{"formula": "SrMg2AsP", "sg": "P-3m1", "case": "2 + 2 superlattice", "xc": "GGA-PBEsol", "conduction-band effective mass [mₑ]": 0.38}
{"formula": "AuCoS2", "sg": "R-3m", "xc": "TASK", "conduction-band effective mass [mₑ]": 0.48}
{"formula": "RbK2TlCl4", "sg": "P2/m", "xc": "HSE", "conduction-band effective mass [mₑ]": 0.67}
{"formula": "YAlN2", "sg": "C2/m", "xc": "GGA-PBEsol", "conduction-band effective mass [mₑ]": 0.32}